First-principles data

formula	space group	case	theory	remark	result
MgV2O6	P-31m	-	DFT-r2SCAN	-	calculated smallest direct gap 1.97 eV
Sc5Te4Se4 (001) surface	P-1, no. 2	-	r2SCAN+rVV10	-	work function 6.83 eV
Y4Sb3O	I-42d	-	DFT-r2SCAN	the magnetic order is undecided	maximum local magnetic moment 0.05 μ_B; magnetization 0.05 T; unsigned degree of spin polarisation at E_F 19 %
Hf2In2N	R-3m, no. 166	-	DFT-r2SCAN	-	mean atomic volume 18.6 Å³/atom
BaSrRu2Rh2As4 (001) surface	P-4m2, no. 115	same facet, different termination	DFT-r2SCAN	-	surface formation energy 0.85 J m-2
Ti2OsO6	Pmma, no. 51	-	DFT-r2SCAN	-	shear modulus G 105 GPa; Young's modulus E 275 GPa
NiIrSb	P63/mmc	-	DFT-r2SCAN	-	heat of formation 0.11 eV per atom
MnSi2O5	C2/c, no. 15	-	r2SCAN+U	-	ρ 4.08 g/cc; energy above the convex hull of competing phases 73 meV atom⁻¹
KSc3S5	Pnma, no. 62	-	the study of doping limits (r2SCAN+rVV10, against HSE06's band edges)	-	p-type doping limit above the VBM 0.14 eV; n-type doping limit below the conduction band minimum -0.25 eV
Ti3Ge2N2 (0001) surface	P-3m1, no. 164	-	DFT-r2SCAN	-	work function 5.50 eV
Zr4O11H6	C2, no. 5	-	DFT-r2SCAN	-	shear modulus G 40 GPa; Young's modulus E 99 GPa
Ta2W3Re2Al2 (001) surface	I4/mmm, no. 139	-	r2SCAN+rVV10	-	surface formation energy 2.02 J m-2
Mg4GeBiI	P-3m1, no. 164	-	r2SCAN+rVV10	-	vacuum level difference across the freestanding monolayer 0.00 eV
Pt4Sn4Te3S	R3, no. 146	-	r2SCAN+rVV10	-	mean atomic volume 22.2 Å³/atom
CaAlCrO4 (010) surface	P-1, no. 2	-	DFT-r2SCAN	-	surface formation energy 1.11 J m-2
V6WSe11S3	R3	-	r2SCAN+D4	-	calculated E_g 0.15 eV